Simulation summary

Ta4AlC3(0001) (P63/mmc) on a WS2(0001) (P63/mmc) substrate, coincidence cell 2 by r2SCAN+rVV10 with HSE06 band edges (remark: this method failed a lab check: a barrier's change between two metals on one substrate) -> Schottky barrier Φn 0.702 eV, Schottky barrier Φp 0.802 eV
ErAuSn(110) (F-43m)/SnO2(100) (P42/mnm) heterointerface by r2SCAN+rVV10 with HSE06 band edges (remark: 4f levels left out) -> valence band offset (ErAuSn relative to SnO2) 3.57 eV, conduction band offset (ErAuSn relative to SnO2) 0.742 eV
P42/mnm SnO2(100) on I4/mmm Ca4Sb2O(001), fit 2 by r2SCAN+rVV10 -> work of separation per unit area 1.34 J m-2, shortest distance across the interface 2.15 Å, interface dipole potential step ΔV 2.28 eV
P63/mmc WB2(10-12) on P4/nmm NaMgAs(001) by r2SCAN+rVV10 -> shortest distance across the interface 2.46 Å, interface dipole potential step ΔV 2.11 eV
Fm-3m SrF2(110) on P-4m2 InGaP2(100) [zincblende (110)] by r2SCAN+rVV10 -> work of separation per unit area 0.753 J m-2, shortest distance across the interface 2.28 Å, interface dipole potential step ΔV -2.19 eV
PbS(100) (Fm-3m) on top of MoO3(100) (Pnma) by r2SCAN+rVV10 -> work of separation per unit area 0.364 J m-2, shortest distance across the interface 2.74 Å, interface dipole potential step ΔV -2.03 eV
MgAg(110) (Pm-3m) on top of CdTe(110) (F-43m) by r2SCAN+rVV10 -> shortest distance across the interface 2.76 Å, interface dipole potential step ΔV -0.224 eV
Cu2SnTe3(010) (Imm2) on top of GeTe(11-20) (R3m) by r2SCAN+rVV10 (remark: this method failed a lab check: work of separation) -> work of separation per unit area 0.673 J m-2
Mo/AlP(001) interface by r2SCAN meta-GGA -> interface energy 1.51 J m-2
SrMg2Sb2(0001) (P-3m1) on top of SiO2(10-10) (P3221) by r2SCAN+rVV10 -> shortest distance across the interface 1.88 Å
Ag(100) (Fm-3m) on top of PdSe2(001) (Pbca) by r2SCAN+rVV10 (remark: this method failed a lab check: work of separation) -> work of separation per unit area 0.996 J m-2
Au(100) (Fm-3m) on a SiB3(100) (Imma) substrate, coincidence cell 4 by r2SCAN+rVV10 with HSE06 band edges (remark: this method failed a lab check: a barrier's change between two metals on one substrate) -> Schottky barrier Φn 0.893 eV, Schottky barrier Φp 1.30 eV